Simulation summary

r²SCAN+rVV10 predicts that As2 Cs3 (No. 15) has a formation enthalpy of -0.59 eV atom⁻¹.